According to CHGNet 0.3.0 (machine-learned potential), HfWO₄ (Cmmm) (remark: doubtful: it relaxed to a cell whose proportions differ from the given one's by over 8%) has a softest optical mode frequency at q = 0 (negative if unstable) of -387.7 cm^-1.

According to PET-MAD-S 1.6 (machine-learned potential), W₃GeSi₅ (Cm) has a softest optical mode frequency at q = 0 (negative if unstable) of 158.9 cm^-1.

According to MACE-MPA-0+D3(BJ) (machine-learned potential), zinc metastannate (C2/m) has a softest optical mode frequency at q = 0 (negative if unstable) of 71.50 cm^-1.

According to LDA, Hg2AsI (R3m) has a softest optical mode frequency at q = 0 (negative if unstable) of 17.58 cm^-1.

At the LDA level, ordered NiSe₀.₅Te₀.₅ (P4mm) shows a softest optical mode frequency at q = 0 (negative if unstable) of 112.3 cm^-1.

At the SevenNet-0 (machine-learned potential) level, ordered PdGe₀.₅Si₀.₅ (Pmn2₁) shows a softest optical mode frequency at q = 0 (negative if unstable) of 62.25 cm^-1.

According to MEAM (force field), Fe₂CoNi (Imm2) has a softest optical mode frequency at q = 0 (negative if unstable) of 139.4 cm^-1.

According to EAM (force field), Fe₃CoPtNi (P3m1) has a softest optical mode frequency at q = 0 (negative if unstable) of 125.7 cm^-1.